{"compound": "a-SiO2 with a surface OH coverage of 4.1 per nm²", "system": "reaction [C11H19O2]* + Ru(tmm)(CO)3 → [C11H19O2]Ru(tmm)(CO)2* + CO (Ru(tmm)(CO)3 = tricarbonyl(trimethylenemethane)ruthenium) at a full inhibitor layer of 2,2,6,6-tetramethyl-3,5-heptanedione (enol) (bound by Hthd + OH* → C11H19O2* + H2O; 1.4 per nm²), less one molecule per cell,, supercell area 1.45 nm², p_gas = 10 Pa", "method": "transition-state theory on rev-vdW-DF2//r2SCAN+rVV10", "remark": "not checked against measurements; from a constrained structure, not a true saddle; one patch of a glass that a learned potential made; the final products' energy is unknown; the slab has a lower form; with estimated vibrations", "log10(net TOF / s⁻¹) at 150 °C, without competing reactions": -44.1, "log10(net TOF / s⁻¹) at 250 °C, without competing reactions": -36.0, "log10(net TOF / s⁻¹) at 350 °C, without competing reactions": -30.4}